First-principles data

| compound | symmetry | system | theory | remark | highest-frequency Γ mode without LO–TO splitting [cm⁻¹] |
|---|---|---|---|---|---|
| Ti2AlN | P63/mmc | - | MACE-MPA-0 (machine-learned potential) | without LO-TO splitting | 512 |
| potassium gallium germanide KGaGe | #194 | constrained to the KGaSi lattice | BEEF-vdW | without LO-TO splitting | 278 |
| MgCdZnTe3 | Imm2 | - | PBEsol | without LO-TO splitting | 274 |
| cesium potassium iodide CsK<sub>2</sub>I<sub>3</sub> | #164 | - | PBEsol | without LO-TO splitting | 124 |
| Pt<sub>3</sub>Ag<sub>2</sub>Cu intermetallic | #164 | - | PET-MAD-S 1.6 (machine-learned potential) | without LO-TO splitting | 236 |
| CdHgSe2 | R3m | - | PBEsol | without LO-TO splitting | 185 |
| tetragonal WO3 | P4/ncc | +3% uniaxial strain along [110], other dimensions held | HSE06 | doubtful; without LO-TO splitting | 1095 |
| ordered Rb<sub>0.8</sub>K<sub>0.2</sub>H | #166 | - | r²SCAN+D3(BJ)-ATM | without LO-TO splitting | 772 |
| AgCuCdSiSe<sub>4</sub> | #82 | uniaxial strain ε = +1.2% along [110] | r2SCAN | without LO-TO splitting | 397 |
| tin mercury sulfide SnHgS<sub>2</sub> | #156 | +1.5% strain along [11-20], no Poisson relaxation | HSE06 | without LO-TO splitting | 354 |
| ScRhAgAu intermetallic | #47 | - | PBEsol | without LO-TO splitting | 232 |
| Sc<sub>4</sub>As<sub>3</sub>S | #65 | (001)-plane biaxial strain: -1% | PBEsol | without LO-TO splitting | 294 |